{"formula": "low-density amorphous InGaZnO₄ (4.75 g/cm³)", "case": "O atom (bonded to 1 In and 2 Zn; 3.92 Å from the defect) at an O vacancy (charge 0; the missing O was bonded to 2 In and 1 Zn; nearest metals Zn at 1.6 Å, In at 1.9 Å, In at 2.5 Å, Ga at 3.0 Å and Ga at 3.5 Å)", "xc": "r²SCAN", "remark": "not checked against measurements; a learned potential made the glass; with the core hole its sign may differ", "initial-state ΔBE(O 1s) vs. the O mean in the defect-free film [eV]": -0.14, "initial-state O 1s core-level binding energy shift relative to the same atom in the defect-free structure [eV]": -0.31}